Calculated properties

[PBEsol ΔSCF on r2SCAN+rVV10 geometries] surface-hydroxylated m-HfO₂(001) (7.6 OH_br/nm²), Mo atom (bonded to 6 F, and to O of the surface) of intact adsorbed MoF6, coverage 0.95 × 10¹⁴ cm⁻² (remark: its lab check passed, but had no case like this; its calibration, in a metal, may not carry over; at best metastable, as a reacted form is lower; less sure, as electrons probably drifted into a level that the hole pulls down; functionals disagree widely; less sure for a transition metal in a compound): core-level Mo 3d5/2 binding energy (from the vacuum level of the adsorbate-free surface, calibrated to one measured line) = 239.15 eV
[r2SCAN+rVV10] adsorbed Sn monomer at a type-B step (triangular microfacet) on Pd(111) (remark: the slab's magnetism may be an artefact): energy at the step's foot relative to the terrace = -0.877 eV
[HSE06-D3(BJ)//r2SCAN+rVV10] F-terminated m-ZrO₂(-111) (18.0 F nm⁻²), reaction Zr(NH2)3* + F* + NH3(g) → Zr(NH2)4* + HF(g) at a top Zr atom (originally bonded to 6 F; already out on the surface, 6.4 Å from its lattice site), reconstructed surface, 1.33 nm² cell (remark: not checked against measurements; a state may be metastable; includes a rearrangement of the surface; the surface has many rebuilt forms, and lower ones may exist; the surface is metastable, as it has a lower form): reaction energy of the ligand's uptake = 0.85 eV
[DD-r2SCAN] beta-SiC, Mg-for-Si substitution, spin magnetic moments of 1 and 0 μB in charge states -1 and -2, respectively (remark: such values missed their lab check): emission width at 0 K (electron capture at charge -1) = 0.45 eV, emission width at 0 K (hole capture at charge -2) = 0.38 eV
[harmonic transition-state theory on r2SCAN+rVV10//rev-vdW-DF2] H loss from Si₃H₈* to give SiH₃SiHSiH₃* and H* on the Si-terminated (111) facet of NiSi₂ already carrying 15.6 Ni adatoms per nm², supercell area of 1.15 nm² (remark: the same calculation in rev-vdW-DF2 missed its lab check on clean surfaces' barriers; the surface itself rearranges; an adsorbate has partly split; an adsorbed state may be short-lived; the barrier may be far too high, as the path may not begin at the reactant's lowest pose): log10 of the backward rate constant in s⁻¹ (300 °C, per site at unit coverages) = 10.0
[r2SCAN+rVV10] α-cristobalite SiO2(101) with 4.9 single silanols per nm², gain peak (mostly the antisymmetric deformation of CH3 bonded to C; the lower in wavenumber of 2 such) in the infrared difference spectrum (after less before, reacting groups only, field normal to the surface, 20 cm-1 line width) of the step O-H* + Hf(MeCp)2Me(OMe) → O-Hf(MeCp)2Me* + MeOH, 1.6 nm² cell (remark: such values missed their lab check in r2SCAN+rVV10; the product may have lower forms): harmonic wavenumber = 1470 cm-1
[DD-PBE0 on HSE06 geometries] monoclinic ZrO₂ (P2₁/c), Nb-for-Zr substitution, charge -1, spin 1, about C1 symmetry, nucleus: Zr with 7 O at 2.07 to 2.26 Å, 3.43 Å from the atom with the most spin (remark: not checked against measurements): quadrupole coupling eQVzz/h of ⁹¹Zr = -20.4 MHz
[transition-state theory on PBEsol with r2SCAN+rVV10's prefactor] a single Rh adatom on monolayer 1T-HfS2 (remark: the same calculation in r2SCAN+rVV10 missed its lab check on barriers): rate per path of hopping in the easiest direction (25 °C) = 0.00038 s⁻¹, rate per path of hopping in the easiest direction (100 °C) = 0.62 s⁻¹, rate per path of hopping in the easiest direction (250 °C) = 2800 s⁻¹, rate per path of hopping in the easiest direction (400 °C) = 300000 s⁻¹
[ωB97M-V/C-PCM//B3LYP-D4] F⁻ attack on the Si-Si bond of SiH₂-SiH₂ in the ring SiH₂(SiH₂)₅ in aqueous solution (amorphous-silicon cluster model), 3 extra explicit H2O, [etchant] = 1 M, associative pathway (remark: this method missed its lab check): Gibbs energy of the product complex relative to the separated reactants (25 °C) = -24.2 kJ/mol
[r²SCAN] Pd solute at the Σ5(310)[001] STGB in fcc Ir, substituted for Ir where the boundary is most open, one solute atom per 0.94 nm² of grain boundary (remark: this method missed its lab check): segregation energy from a substitutional site in bulk Ir (negative if bound) = -0.62 eV
[RPBE on r2SCAN geometries] NiAl (Pm-3m), Sb on Al's site (remark: not checked against measurements): solution energy (against bulk Sb and bulk Al) = 2.01 eV
[PBEsol on HSE06 geometries] HfSiO4 (I41/amd), Si on Hf's site next to Y on Hf's site, charge 0, spin 1/2, about Cs symmetry, nucleus: Y with 8 O at 2.20 to 2.50 Å, part of the defect, 2.5 Å from the atom with the most spin (remark: a lower, rearranged state exists; the isotropic part lacks core polarization): isotropic ⁸⁹Y hyperfine coupling a = 2.36 MHz, axial ⁸⁹Y hyperfine coupling b (A∥ = a + 2b) = 0.00 MHz
[HSE06] zircon (ZrSiO₄), N–N defect pair (N_{O}–N_{O}), charge +1, spin 1/2, about C1 symmetry, nucleus: Si with 3 O at 1.62 Å and 1 N at 1.77 Å, 2.57 Å from the atom with the most spin (remark: a lower, rearranged state exists; the isotropic part lacks core polarization): principal ²⁹Si hyperfine value (smallest in size) = -57.4 MHz, principal ²⁹Si hyperfine value (middle in size) = -58.2 MHz, principal ²⁹Si hyperfine value (largest in size) = -78.4 MHz
[PBEsol ΔSCF on r2SCAN+rVV10 geometries] pristine niobium (110) substrate, surface Nb atom (bonded to 10 Nb, and to Mo and 2 Cl of the adsorbate; level with the adsorbate-free surface's top heavy atom; one of 4 alike) beside the adsorbed product of the step MoCl5 → MoCl4* + Cl*, coverage 0.81 × 10¹⁴ cm⁻² (remark: its lab check passed, but had no case like this; the product may have lower forms): core-level Nb 3d5/2 binding energy (from the Fermi level, calibrated to one measured line) = 202.75 eV, core-level Nb 3d5/2 binding-energy shift (relative to the substrate's own line) = 0.48 eV
[rev-vdW-DF2//r2SCAN+rVV10] H/Si(100)-(2×1) with H-Si-Si-H dimers, etch step (*Si)2(*SiH)Si• + BCl3(g) → (*Si)2(*SiH)SiCl + BCl2(g) (the dangling bond taking Cl from BCl3), cell area 1.18 nm² (remark: not checked against measurements): adsorption energy before reaction (negative if bound) = -0.62 eV, reaction energy (from the separated reactants to the separated products) = 0.84 eV, reaction energy (from the separated reactants to the adsorbed products, before desorption) = 0.61 eV, desorption energy of the gaseous product = 0.23 eV
[RPBE//r2SCAN+rVV10] Cl-covered Ge(110), neutral N atom on Ge's site, 1.36 nm² cell (remark: r2SCAN+rVV10 missed its lab check; includes the strain of a crowded layer): segregation energy from the sixth atomic layer to the second atomic layer (negative if favourable) = -0.64 eV, segregation energy from the sixth atomic layer to the third atomic layer (negative if favourable) = -0.20 eV, segregation energy from the sixth atomic layer to the fourth atomic layer (negative if favourable) = -0.10 eV, segregation energy from the sixth atomic layer to the top atomic layer, with that site's Cl gone to the gas as ½ Cl2 (negative if favourable) = -1.43 eV
[r2SCAN ΔSCF on r2SCAN+rVV10 geometries] bare Cu(111), C atom (bonded to 3 H and N; one of 8 alike) of intact adsorbed Zr(NMe2)4, coverage 0.67 per nm² (remark: its lab check passed, but had no case like this): core-level C 1s binding energy (from the Fermi level, calibrated to one measured line) = 285.56 eV
[HSE06] cubic In₂O₃, Ga–O defect pair (Ga_{In}–Oᵢ), lowest-energy configuration for each charge state (remark: not checked against measurements): change in formation energy at a hydrostatic volume change of -1.5% (charge 0) = -4 meV, change in formation energy at a hydrostatic volume change of +1.5% (charge 0) = 3 meV, change in formation energy at -2% biaxial strain in the (001) plane in the most favourable orientation (charge 0) = -61 meV, change in formation energy at +2% biaxial strain in the (001) plane in the most favourable orientation (charge 0) = -31 meV, change in formation energy at -1% strain under uniaxial stress along [110] in the most favourable orientation (charge 0) = -30 meV, change in formation energy at +1% strain under uniaxial stress along [110] in the most favourable orientation (charge 0) = -38 meV
[vdW-DF2] PDMAT adsorption on bare Ti(0001), associative (non-dissociative) adsorption at 0.84 nm⁻² (remark: the same calculation in r2SCAN+rVV10 missed its lab check; partly dissociated, with a bond stretched by over 18%; at best metastable, as a reacted form is lower in r2SCAN+rVV10): adsorption energy (negative if bound) = -0.87 eV
[r²SCAN] NbAl₃ (I4/mmm), Ru-for-Al substitution, most stable of the symmetry-inequivalent sites (remark: not checked against measurements): solution energy (against bulk Ru and bulk Al) = 1.32 eV
[B3LYP-D4/C-PCM] second transition state in the aqueous cleavage of the Si-N bond of SiH(OH)2-NHSiH3 (a cluster model of silicon nitride) by F⁻ with NH4⁺, 3 further explicit waters, etchant at 1 mol/L, its parts already together, associative path; at this point: H transfer: Si-N distance (bond to the leaving group) = 1.933 Å, magnitude of the imaginary frequency = 1080 cm-1
[harmonic transition-state theory on optB88-vdW//rev-vdW-DF2] dissociation of adsorbed NH₂ into NH* and H* on Al-terminated ZrAl₃(110) (D0₂₃ structure) (remark: the same calculation in rev-vdW-DF2 missed its lab check on barriers): log10 of the forward rate constant in s⁻¹ (200 °C) = 0.4, log10 of the forward rate constant in s⁻¹ (300 °C) = 2.6, log10 of the forward rate constant in s⁻¹ (400 °C) = 4.2, log10 of the backward rate constant in s⁻¹ (300 °C, per site at unit coverages) = 2.2
[ωB97M-V/SMD//B3LYP-D4 with no outer waters] the aqueous conversion of [Co(C2H4NO2)3]⁻ (octahedral, quartet, ligand bound by 3 amine N and 3 carboxyl O) to [Co(C2H4NO2)3(H2O)]⁻ (octahedral, quartet, ligand bound by 3 amine N and 2 carboxyl O), balanced by liquid water; ligand, in any protonation state: glycinate (remark: not checked against measurements): standard Gibbs energy change at 25 °C = 27.7 kJ/mol
[HSE06] GaAs, vacancy–H defect pair (V_{As}–Hᵢ), spin magnetic moments of 1 and 0 μB in charge states -1 and -2, respectively (remark: one charge is never the lowest (negative U); the same atoms are lower as another defect; one vibration describes it poorly; such barriers missed their lab check, and real ones can be far lower): classical capture barrier from the configuration-coordinate curves (electron capture at charge -1) = 0.13 eV, Marcus capture barrier (electron capture at charge -1) = 0.03 eV, Marcus capture barrier (hole capture at charge -2) = 0.11 eV
[DD-RSH-CAM] 2H-MoSe₂, Co-for-Mo substitution (remark: this method missed its lab check): highest stable charge = 0.00 e, lowest stable charge = -2 e
[HSE06] sapphire (Al₂O₃), Mn-for-Al substitution, charge +1, spin 3/2, about C3 symmetry, nucleus: Al with 6 O at 1.84 to 1.99 Å, 2.82 Å from the atom with the most spin, mean of 3 alike (remark: the isotropic part lacks core polarization): isotropic ²⁷Al hyperfine coupling a = 4.33 MHz, axial ²⁷Al hyperfine coupling b (A∥ = a + 2b) = 1.05 MHz
[binary-encounter-Bethe (BEB) theory on G0W0 levels//ωB97X-D3(BJ)] gaseous W(SiMe3)F5, name: pentafluoro(trimethylsilyl)tungsten (remark: not checked against measurements): total electron-impact ionization cross section at 10 eV = 0.0181 Å², total electron-impact ionization cross section at 12 eV = 0.303 Å², total electron-impact ionization cross section at 15 eV = 1.41 Å², total electron-impact ionization cross section at 20 eV = 5.76 Å², total electron-impact ionization cross section at 30 eV = 13.0 Å², total electron-impact ionization cross section at 50 eV = 19.6 Å²
[r2SCAN+rVV10 on rescaled rev-vdW-DF2 geometries] subsurface interstitial P under the Si/Ti-terminated TiSi(210) surface, axes b < c < a, 1.0 P atoms/nm², most stable site 2.15 to 4.3 Å deep (remark: the same calculation in rev-vdW-DF2 missed its lab check on pure metals; metastable, as a structure with a displaced host atom lies over 1 eV lower): absorption energy (P taken from gaseous PH3 minus 3/2 H2, negative if exothermic) = 2.34 eV, energy relative to P on the surface = 3.33 eV
[PBEsol ΔSCF on r2SCAN+rVV10 geometries] fluorinated w-ZnO(10-10), 11.9 F nm⁻², Cl atom (bonded to Hf; Cl-Hf 2.33 Å) of intact adsorbed HfCl4, coverage 0.75 × 10¹⁴ cm⁻² (remark: not checked against measurements; the surface is metastable, as it has a lower form; at best metastable, as a reacted form is lower; a bond of the surface opens): core-level Cl 2p3/2 binding-energy shift (relative to Cl bonded to Hf in gaseous HfCl4) = -1.25 eV
[GGA-PBEsol] Ag/InP(110) (single adatom, bare surface) (remark: the same calculation in r2SCAN+rVV10 missed its lab check on metal adatoms): adsorption energy from the free atom (negative if bound) = -1.955 eV
[LDA] an SnS-type monolayer of SiS, in a form with no polar shift, on its own relaxed lattice (remark: not checked against measurements; the gap closes away from the polar form, so it's sensitive to the k-mesh; the gap closes, so it's sensitive to the k-mesh): energy relative to the polar form = 164.96 meV per 4-atom cell
[GGA-PBEsol] amorphous InGaZnO₄ surface carrying 6.9 × 10¹⁴ OH/cm², band of the symmetric Zr-O stretch of OH bonded to In and Zr (one mode per cell) at the reacting site after the step O-ZrCl3* + H2O → O-ZrCl2(OH)* + HCl (earlier: ZrCl4 binds at O-H and loses Cl as HCl), 1.2 nm² surface cell (remark: not checked against measurements; one small patch, and a learned potential made the glass; other bonds also changed, which the equation doesn't show; the product may have lower forms; less sure, as it couples to atoms that were held; rough, from few k-points): infrared intensity (per cell, summed over both in-plane directions) = 220 km/mol